First-principles data

r2SCAN run on GaPd2Y3 [P4/mmm] finished: volume per atom = 21.9 A^3/atom
HSEsol run on Ta2NbCo9 [R-3m] finished: density of states within about 0.4 eV of the Fermi energy = 0.429 states/eV per atom
PBEsol+SOC run on SmCu2In [Fm-3m], (110) surface, 4.7 Å film (remark: not the ground state) finished: workfunction = 2.69 eV
r2SCAN-L run on AlZnNi4Zr2 [P-3m1], (11-20) slab, 10.1 Å slab finished: workfunction = 4.25 eV
HSE06 run on KHS [Cmcm], (100) slab, 7.0 Å slab finished: electron affinity = 1.11 eV
HSE06 run on In2Ga2N3As [R3m], (11-20) surface, 8.9 Å film finished: theoretical Eg = 0.51 eV
r2SCAN run on Co4PdSe8 [I-4m2], neutral Se-on-Co antisite, 26-atom cell, from the pure elements finished: defect formation enthalpy ΔHf = 1.99 eV
HSE03 run on Sc2RuSn [P4/mmm] (remark: doubtful) finished: density of states within about 0.2 eV of the Fermi energy = 0.276 states/eV per atom
PBEsol+D3(BJ) run on LiO2Cl [P42/ncm], free-standing 2D crystal, 3 monolayers finished: average electron effective mass = 0.86 m0
TM run on LaAlO3 [C2/c] (remark: doubtful: it includes the strain energy of another functional's geometry) finished: E_f = -3.28 eV atom⁻¹; vs observed: LaAlO3 (perovskite, R-3c): formation enthalpy = -1801.6 kJ/mol (298 K)
PET-OMat-S (machine-learned potential) run on KLaTa2O6 [Fm-3m], Sr substituting for K, 1 in 4 finished: ΔE_sub = -0.57 eV
PET-MAD-S 1.6 (machine-learned potential) run on Sn2Ca3Sr3Si [P-62c] finished: E_f = -0.68 eV atom⁻¹